According to MACE-MPA-0 (machine-learned potential), the (001) surface plane of C1 Y2 in Fd$\bar{3}$m (7.7 Å film) has a specific surface energy of 0.87 J m⁻².
According to r²SCAN, the (11-20) surface of Hf2CSn in R3m (6.6 Å film) has a specific surface energy of 2.17 J m⁻².
According to HSE, La-site Hf ($\mathrm{Hf_{La}}$) in Ba1 La2 S5 Zn1 in I4/mcm (1 in 8) has a computed widest DOS gap near the Fermi level E$_{F}$ of 1.526 eV, a computed energy separation between the highest filled and lowest empty states of 0.173 eV, a net spin magnetisation per cell of 0.999 Bohr magnetons and a largest atomic spin magnetic moment of 0.425 Bohr magnetons.
At the HSE level, the (11$\bar{2}$0) surface plane of Pd1 Sn1 in P6$_{3}$/mmc (6.1 Å film) shows an electronic DOS in a window of about ±0.2 eV centered on the Fermi energy of 0.394 states/eV per atom.
According to TASK, Te-site Br ($\mathrm{Br_{Te}}$) in In3 Te3 Y10 in P$\bar{6}$2m (1 in 6) has an electronic DOS in a window of about ±0.4 eV centered on the Fermi energy of 0.580 states/eV per atom.
According to GGA-PBEsol, Mo1 Rh2 Ti3 in P4/mmm has a cell parameter a of 3.098 Å and a c-axis lattice parameter of 9.196 Å.
According to GGA-PBEsol, Ti3Ru in Fm-3m has an electronic DOS in a window of about ±0.4 eV centered on the Fermi energy of 1.618 states/eV per atom and a largest atomic spin magnetic moment of 0.000 Bohr magnetons.
According to r²SCAN, a neutral Cr vacancy ($\mathrm{V_{Cr}}$) in A-site-ordered spinel CuGaCr$_{4}$S$_{8}$ (28-atom cell) (remark: not the ground state) has a mean outward displacement of first-shell atoms from the defect site of 0.049 Å and a maximum displacement of a host atom from its unrelaxed position of 0.197 Å.
According to HSEsol, the (100) surface of Pt2Cu5Ge in Pbam (7.9 Å film) has a computed bandgap energy of 0.00 eV.
According to r2SCAN+rVV10, Te-site Sb ($\mathrm{Sb_{Te}}$) in Sc2 Se2 Te1 in Immm (1 in 9) has a net spin magnetisation per cell of 1 Bohr magnetons and a largest atomic spin magnetic moment of 0.428 Bohr magnetons.
According to HISS+SOC, K1 Rh1 Se2 in P$\bar{3}$m1 has a m$_{e}$* of 0.36 mₑ.
At the DFT-LDA level, the (11-20) surface of Au in Fm-3m (10.3 Å film) shows an electronic DOS in a window of about ±0.2 eV centered on the Fermi energy of 0.330 states/eV per atom.
At the TM level, the (001) surface plane of Br4 Cl2 K2 Nb1 in C2/m (11.8 Å film) shows a computed bandgap energy of 0.00 eV.
At the HSE level, the (001) surface plane of Ca2 N3 P1 in Cmce (5.6 Å film) shows an ionisation energy of 4.65 eV.
According to r²SCAN, a neutral Si vacancy ($\mathrm{V_{Si}}$) in Ga1 Pt2 Si1 in P2$_{1}$/m (32-atom cell) has a mean outward displacement of first-shell atoms from the defect site of 0.014 Å and a maximum displacement of a host atom from its unrelaxed position of 0.101 Å.
At the HISS level, Ga-site Sn ($\mathrm{Sn_{Ga}}$) in Au1 C2 Ga1 Ti4 in P$\bar{6}$m2 (1 in 4) shows an electronic DOS in a window of about ±0.4 eV centered on the Fermi energy of 0.393 states/eV per atom.
According to TM, N-site Sb ($\mathrm{Sb_{N}}$) in β-TaNO (1 in 16) (remark: doubtful: it includes the strain energy of another functional's geometry) has an energy of substitution of 8.69 eV.
At the HSE level, a (100) film of Pt4In (about 9 Å thick ({310} on the underlying cubic axes), with Pd for the outermost Pt) shows a computed bandgap energy of 0.00 eV.
According to r2SCAN+rVV10, the (001) surface plane of Ge4 Ir2 Ni1 in C2/m (11.1 Å film) has an electronic DOS in a window of about ±0.2 eV centered on the Fermi energy of 0.471 states/eV per atom.
According to TM, Ca2 Pt1 Sr1 Y1 in P2/m has an electronic DOS in a window of about ±0.4 eV centered on the Fermi energy of 0.803 states/eV per atom.
At the AM05 level, Si-site Mn ($\mathrm{Mn_{Si}}$) (next to 3 Ge and 1 Si) in Ge1 Si1 in Cm (1 in 18) (remark: doubtful: it includes the strain energy of another functional's geometry) shows an energy of substitution of 2.39 eV.
At the MS-B86bl level, the (100) surface plane of Co2 Ga5 La1 in Immm (9.9 Å film) (remark: doubtful: it includes the strain energy of another functional's geometry) shows a specific surface energy of 1.36 J m⁻².
According to r²SCAN, the (110) surface of PdAg2GaF6 in P-1 (9.7 Å film) (remark: doubtful: the cells may differ in a second way, such as a distortion that only some of them made, so their differences needn't come from the stated change) has a specific surface energy of 0.47 J m⁻².
At the LC-ωPBE level, a neutral O vacancy ($\mathrm{Vac_{O}}$) (site 5 of 5) in O5 V2 in Cc (28-atom cell) shows a computed energy separation between the highest filled and lowest empty states of 7.342 eV, a net spin magnetisation per cell of 2 Bohr magnetons and a largest atomic spin magnetic moment of 0.800 Bohr magnetons.